Calculations on Pr2Pt2In intermetallic (P4/mbm, tetragonal) with HSE06 yield a N(E) within ~0.2 eV of E_F of 0.411 states/eV per atom, a spin polarization P close to the Fermi level of 8.39 % and a maximum local spin moment of 1.996 μB.

With r²SCAN, we obtain for Ag7In3 intermetallic (C2/m, monoclinic) a N(E) within ~0.2 eV of E_F of 0.260 states/eV per atom.

With r²SCAN, we obtain for a 2D form of WReSe4 (tungsten rhenium selenide) (Pmmn, orthorhombic) (3-layer slab) a N(E) within ~0.2 eV of E_F of 0.407 states/eV per atom.

Calculations on the (100) face of La2Ni2Ga intermetallic (P4/mbm, tetragonal) (d_slab = 3.6 Å) with r²SCAN (remark: doubtful) yield a N(E) within ~0.2 eV of E_F of 0.658 states/eV per atom.

With GGA-PBEsol, we obtain for the (110) face of W2PtPd3 intermetallic (Pmm2, orthorhombic) (d_slab = 6.8 Å) a N(E) within ~0.2 eV of E_F of 0.735 states/eV per atom.

Calculations on the (110) face of AuAgIn intermetallic (I4mm, tetragonal) (d_slab = 11.2 Å) with GGA-PBEsol yield a N(E) within ~0.2 eV of E_F of 0.251 states/eV per atom.

Calculations on the (110) face of TiTaPtAl3 intermetallic (Amm2, orthorhombic) (d_slab = 8.2 Å) with TASK yield a N(E) within ~0.2 eV of E_F of 0.508 states/eV per atom.

With r²SCAN, we obtain for the (010) surface of Hf2CoSn (P21/m) (7.2 Å film) a N(E) within ~0.2 eV of E_F of 0.650 states/eV per atom.

With HSE06, we obtain for the (010) face of Sr3Ir2Ga4 intermetallic (C2/m, monoclinic) (d_slab = 8.9 Å) a N(E) within ~0.2 eV of E_F of 0.450 states/eV per atom.

With r²SCAN, we obtain for the (11-20) surface of Mg3La2Zn3 (R3m) (7.5 Å film) a N(E) within ~0.2 eV of E_F of 0.672 states/eV per atom.

Calculations on the (110) surface of Y3Pd2Al (P4/mmm) (4.9 Å film) with r²SCAN yield a N(E) within ~0.2 eV of E_F of 0.651 states/eV per atom.

With HSE06, we obtain for a (100) film of BaMgGa3 (about 14 Å thick) a N(E) within ~0.2 eV of E_F of 0.377 states/eV per atom.

With r²SCAN, we obtain for a (11-20) film of PtAg3 (about 8 Å thick ({110} on the underlying cubic axes), with Au for the outermost Ag) (remark: doubtful) a N(E) within ~0.2 eV of E_F of 0.419 states/eV per atom.

Calculations on a thin (100)-oriented layer of BaSr8Ca4 intermetallic (thickness: approx. 7 Å, indexing: ordered cell, substitution: Na for outermost Ca) with BLYP (remark: doubtful) yield a N(E) within ~0.2 eV of E_F of 0.682 states/eV per atom.

With BEEF-vdW, we obtain for a (111)-oriented L12 Ag3In surface (d_slab = 7.2 Å) (remark: doubtful: the k-mesh, or the interpolation on it, may be too coarse) a N(E) within ~0.2 eV of E_F of 0.579 states/eV per atom.

Calculations on the (10-10) face of Ba2Au6Ge3 (barium gold germanide) (P-62m, hexagonal) (d_slab = 6.8 Å) with GGA-PBEsol yield a N(E) within ~0.2 eV of E_F of 0.672 states/eV per atom.